Computed values

Crystal & Space group & System & Method & Remark & Result \\
\hline
BeO & P63mc & hexagonal wurtzite, shear plane (0001), shear direction [1-100], cell otherwise free to deform & r2SCAN & - & true (Cauchy) shear stress when sheared by 21% 24.3 GPa; true (Cauchy) shear stress when sheared by 24.5% 26.3 GPa; true (Cauchy) shear stress when sheared by 28% 27.5 GPa; true (Cauchy) shear stress when sheared by 31.5% 26.9 GPa \\
the reaction AlH(CH3)2* → AlH(CH3)* + CH3* on Al-terminated γ-TiAl(110) precovered with 3.7 CH3CH(CH3)O per nm² & - & 1.37 nm² cell & harmonic transition-state theory on r²SCAN+rVV10//rev-vdW-DF2 & the same calculation in rev-vdW-DF2 missed its lab check on clean surfaces' barriers; an adsorbed state may be short-lived; the layer rearranges into a higher form than its reference, and a lower one may exist; the search may have missed a lower arrangement of the layer; the barrier may be far too high, as the top wasn't joined to the reactant; no saddle, as the path falls straight to the products; the slab's lower magnetic state isn't used; further bonds break past the saddle & log10(k_1/s⁻¹), forward step, T = 200 °C 4.2; log10(k_1/s⁻¹), forward step, T = 300 °C 5.6; log10(k_1/s⁻¹), forward step, T = 400 °C 6.6 \\
amorphous ternary oxide containing indium and zinc in a mole ratio of 1 to 5 & - & H atom (neighbours Zn at 1.63 Å (which has 3 O), Zn at 1.67 Å (3 O); nearest O at 2.57 and 2.85 Å) at interstitial H (charge -1; as H on metal; nearest metals Zn at 1.6 Å, Zn at 1.7 Å, Zn at 2.9 Å, Zn at 3.2 Å and Zn at 3.2 Å) & LAK on r²SCAN geometries & such values missed their lab check, which had only other elements; a learned potential made the glass; usually not the lowest form at this charge; includes a lasting rearrangement of the glass; the sign means little, as η is near 1 & electric quadrupole coupling constant C_Q of the ²H nucleus 0.052 MHz; electric-field-gradient (EFG) asymmetry η 0.93 \\
IrF6 adsorbed on Ir(111) precovered with 21.3 B per nm² & - & 1.03 nm² cell & rev-vdW-DF2 & this method missed its lab check on clean surfaces; the surface itself rearranges; an adsorbed state may be short-lived; the search may have missed a lower arrangement of the layer & binding energy to the surface (negative if bound) -4.87 eV; ΔE_ads relative to the clean surface (positive = weaker adsorption) -2.54 eV \\